DFT results

Q: What does r²SCAN give for MoNbS2Se2 [P-6m2]?
A: The N(EF) is 0.484 states/eV per atom.